compound & symmetry & system & functional & remark & result & experimental value \\
\hline
La2O2Te & P-3m1 & - & HSE06 & doubtful & mean electron mass 0.60 m_e & - \\
Ba4SbICl4 & Cm, monoclinic & +1.5% axial strain along [010] at fixed cross-section & PBEsol & - & static permittivity 10.2 & - \\
Sc2AlGaN4 & C2/m, monoclinic & (001) in-plane biaxial strain of +1.2% & BLYP & - & theoretical band gap 1.35 eV & - \\
BaTe & P63/mmc & - & r2SCAN & - & bulk modulus 30 GPa & BaTe (rock-salt, Fm-3m): bulk modulus = 30.5 GPa \\